Calculated properties

We ran revPBE on Ga3SbAs2 (I-4m2) and found that its calculated bandgap energy is 0.0 eV.
When Ni2Rb2Ge2O7 (No. 162) is calculated with r2SCAN, the net magnetization is 0.0 Bohr magnetons per atom.